First-principles data

crystal & theory & remark & result \\
\hline
Al(CH3)3Br(a) → Al(CH3)2Br(a) + CH3(a) at the Al-terminated Al3Ta(110) surface & rev-vdW-DF2 & this method missed its lab check & activation barrier relative to the adsorbed reactant 0.40 eV \\
dissociation of adsorbed Ru(CH2CHCH2)2 into adsorbed Ru(CH2CHCH2)(CH2CCH2) and H on Ru(0001) & rev-vdW-DF2 & this method missed its lab check; the barrier may be far too high, as the path may not begin at the reactant's lowest pose & activation barrier relative to the adsorbed reactant 0.63 eV \\
the reaction HCOOH* → HCO* + OH* on Ir(211) & rev-vdW-DF2 & this method missed its lab check & activation barrier relative to the adsorbed reactant 0.48 eV; apparent activation energy relative to the gas-phase reactant -0.63 eV \\
the reaction CNH* → CN* + H* on Si-terminated TaSi2(10-12) & RPBE//rev-vdW-DF2 & the surface itself rearranges; the barrier may be far too high, as the path may not begin at the reactant's lowest pose & activation barrier relative to the adsorbed reactant 1.30 eV \\